With B3LYP-D4/C-PCM with 12 explicit outer waters, we obtain for Fe(C3H3O4)(H2O)5⁺ (aq) (octahedral, quintet, ligand bound by 1 carboxyl O, protonated at carboxyl O; ligand, in any protonation state: malonate) an average bond distance between Fe and the carboxyl O of the ligand of 2.085 angstrom, a d_avg(Fe–OH₂) of 2.181 angstrom, a H-bond count with outer waters (solute as donor) of 9 and a number of HOH···solute hydrogen bonds from the outer waters of 5.